Q: What does PBEsol give for Ba2SnTiO6 [P4/mmm] (remark: doubtful: it includes the strain energy of another functional's geometry)?
A: The E_form is -2.73 eV per atom.